Computed values

1. SnSi4C5 [P3m1, trigonal], point defect Bi(Sn), substitution level 1/4: r2SCAN meta-GGA (remark: doubtful: it includes the strain energy of another functional's geometry) substitution energy 3.28 eV
2. Ti2Cu12AlNi [Fmm2]: r2SCAN meta-GGA mean atomic volume 12.1 Å^3/atom
3. rock-salt InSe [Fm-3m], Al substituting for In, 1 in 16: GGA-PBE DOS within ~0.4 eV of E_F 0.431 states/eV per atom
4. ilmenite-type LiAsO3 [R-3], neutral As vacancy, 40-atom cell: DFT-LDA calculated maximum gap around the Fermi energy 3.053 eV, calculated occupied-unoccupied gap 0.055 eV
5. nitrate of potash [R3m, rhombohedral], point defect Na(K), substitution level 1/7: MACE-MPA-0 (machine-learned potential) substitution energy 0.56 eV
6. tantalum titanium silicide TaTiSi2 [Cmmm, orthorhombic], (100) slab, 7.1 Å thin film: GGA-PBE surface energy γ 1.95 J m-2
7. Ti4CN [I-4m2, tetragonal], point defect B(N), substitution level 1/5: GGA-PBEsol DOS within ~0.4 eV of E_F 0.659 states/eV per atom
8. BiSb3STe2Se3 [Cm]: PBE+D3(BJ) density 6.409 g/cc, mean NN distance 2.714 Å, cell length a 14.52 Å, unit-cell edge length b 4.049 Å, unit cell dimension c 9.714 Å, conventional unit-cell parameter β 94.84 degrees
9. (0001) α-zirconium surface [P63/mmc, hexagonal], 10.3 Å thin film: GGA-PBE DOS within ~0.2 eV of E_F 1.573 states/eV per atom
10. NaNO2 [Imm2], C substituting for N, 25% C: GGA-PBE net spin magnetic moment per cell 1 μ_B, largest on-site spin moment 0.261 μ_B
11. NaLi3H4 [Pm-3m], neutral Li vacancy, 32-atom cell: HSE06 hybrid DFT (remark: doubtful: the moment doesn't fit the electron count, so bands are partly filled on this k-mesh) calculated maximum gap around the Fermi energy 4.244 eV, calculated occupied-unoccupied gap 0.000 eV, net spin magnetic moment per cell 0.750 μ_B, largest on-site spin moment 0.102 μ_B
12. caesium calcium hydride [R-3m, rhombohedral], point defect Na(Ca), 1 in every 7, with -1% equibiaxial strain parallel to (111) in the ordered crystal's frame: AM05 (remark: doubtful: it includes the strain energy of another functional's geometry) substitution energy 3.50 eV